rhombohedral FrNa2Li3P2 [R-3m, No. 166]; DFT (PBEsol); directionally averaged hole effective mass (harmonic mean) 0.753 m0
TiV2Se6, neutral Ti-on-V antisite in a sheet, 27-atom cell; HISS (remark: doubtful); M_tot per cell 6.998 μB
rhombohedral Ta2Mo3Fe [R-3m, No. 166]; r2SCAN meta-GGA (remark: doubtful); enthalpy of formation 0.04 eV atom⁻¹
cubic LiLaNiSn [F-43m, No. 216]; PBEsol+SOC; computed bandgap 0.46 eV
monoclinic BiTe2 [C2/m, No. 12], S_Te center (site 3 of 4), 1 in 24; HSE06+D3(BJ); energy of substitution -0.17 eV
La2AgSn2 [P4/mbm], (100) surface, 15.2 Å film; r2SCAN+SOC (remark: doubtful: it includes the strain energy of another functional's geometry); surface energy σ 0.94 J/m2
hexagonal Fe2Co3 [P-6m2, No. 187]; r2SCAN meta-GGA; average DOS within approximately ±0.4 eV of the Fermi level 0.952 states/eV per atom; degree of spin polarisation around E_F -73.06 %; largest local spin magnetic moment μ_spin 2.605 μB
(010)-oriented orthorhombic Cs2ZnSi surface [Cmcm, No. 63], 15.5 Å film; DFT (PBEsol); computed bandgap 0.00 eV